Calculated properties

| compound | space group | case | theory | result |
|---|---|---|---|---|
| Ti2MoZr6N3 | C2/m, no. 12 | - | PET-OMat-S (machine-learned potential) | compression modulus 133 GPa |
| Ge5Si3 | Pm, no. 6 | (001)-plane biaxial strain: +3.6% | GFN1-xTB (tight binding) | mean atomic volume 24.6 Å³/atom |